Calculated properties

Mo(OH)(ads) → MoO(ads) + H(ads) on Si-terminated Mo5Si3(110) was studied in rev-vdW-DF2 (remark: the barrier may be too low, as DFT didn't follow the whole path), where its O-H distance in the transition state (breaking bond) equals 1.36 Å, its magnitude of the transition state's imaginary frequency (rigid slab) equals 1445 cm-1, its net Bader charge on the adsorbate in the transition state equals 0.06 e and its zero-point correction to the forward barrier equals -0.13 eV.
the dissociation of adsorbed CH3CH2OH into adsorbed CH3CH2O and H on Br-precovered Mo(110) (5.3 Br atoms per nm²) (1.12 nm² of surface per periodic cell) was studied in rev-vdW-DF2 (remark: the layer rearranges into a higher form than its reference, and a lower one may exist), where its O-H distance in the transition state (breaking bond) equals 1.21 Å, its magnitude of the transition state's imaginary frequency (rigid slab) equals 1243 cm-1, its net Bader charge on the adsorbate in the transition state equals -0.34 e and its zero-point correction to the forward barrier equals -0.18 eV.
the reaction COOH* → CO2* + H* on Ir(111) was studied in rev-vdW-DF2, where its O-H distance in the transition state (breaking bond) equals 1.41 Å, its magnitude of the transition state's imaginary frequency (rigid slab) equals 1262 cm-1, its net Bader charge on the adsorbate in the transition state equals -0.38 e and its zero-point correction to the forward barrier equals -0.21 eV.
the reaction H2O* + O* → 2 OH* on Ru(0001) precovered with 11.8 O per nm² (1.02 nm² of surface per periodic cell) was studied in rev-vdW-DF2, where its O-H distance in the transition state (breaking bond) equals 1.21 Å, its H-O distance in the transition state (forming bond) equals 1.22 Å, its magnitude of the transition state's imaginary frequency (rigid slab) equals 803 cm-1, its net Bader charge on the adsorbate in the transition state equals -0.76 e and its zero-point correction to the forward barrier equals -0.12 eV.
the elementary step CHC(C)OH* + * → CHC(C)O* + H* on Cu(111) was studied in rev-vdW-DF2, where its O-H distance in the transition state (breaking bond) equals 1.48 Å, its magnitude of the transition state's imaginary frequency (rigid slab) equals 1220 cm-1, its net Bader charge on the adsorbate in the transition state equals -0.96 e and its zero-point correction to the forward barrier equals -0.26 eV.
Within rev-vdW-DF2, MoO(OH)Br2_ads → MoO2Br2_ads + H_ads on silicon-terminated tetragonal MoSi2(112) (remark: the surface itself rearranges; the saddle is mainly another motion than the bond's breaking; further bonds break past the saddle) is found to have a O-H distance in the transition state (breaking bond) of 2.51 Å, a magnitude of the transition state's imaginary frequency (rigid slab) of 192 cm-1, a net Bader charge on the adsorbate in the transition state of -2.51 e and a zero-point correction to the forward barrier of -0.19 eV.
the reaction Hdmap* → dmap* + H* on Al-terminated θ-CuAl2(001) (Hdmap: 1-dimethylamino-2-propanol, dmap: 1-dimethylamino-2-propoxide) was studied in rev-vdW-DF2, where its O-H distance in the transition state (breaking bond) equals 1.31 Å, its magnitude of the transition state's imaginary frequency (rigid slab) equals 1258 cm-1, its net Bader charge on the adsorbate in the transition state equals -1.04 e and its zero-point correction to the forward barrier equals -0.18 eV.
Within rev-vdW-DF2, the reaction OH* → H* + O* on Mo/N-terminated β-Mo2N(001) is found to have a O-H distance in the transition state (breaking bond) of 1.39 Å, a magnitude of the transition state's imaginary frequency (rigid slab) of 1271 cm-1, a net Bader charge on the adsorbate in the transition state of -0.98 e and a zero-point correction to the forward barrier of -0.21 eV.
the elementary step H2O* + * → OH* + H* on W(110) was studied in rev-vdW-DF2, where its O-H distance in the transition state (breaking bond) equals 1.18 Å, its magnitude of the transition state's imaginary frequency (rigid slab) equals 1163 cm-1, its net Bader charge on the adsorbate in the transition state equals -0.34 e and its zero-point correction to the forward barrier equals -0.18 eV.
Within rev-vdW-DF2, the reaction H2O* → OH* + H* on Si-terminated CoSi2(111) precovered with 10.8 O per nm² (1.12 nm² cell) (remark: the layer has a lower arrangement that the search missed; the barrier may be too high, as the path starts above the reactants' lowest state; the surface itself rearranges; counts from the reactant's rearranged layer; the top may be too high, as its layer is in a higher form than the reactant's; may include a further rebuilding of the surface) is found to have a O-H distance in the transition state (breaking bond) of 1.29 Å, a magnitude of the transition state's imaginary frequency (rigid slab) of 1289 cm-1, a net Bader charge on the adsorbate in the transition state of -0.37 e and a zero-point correction to the forward barrier of -0.20 eV.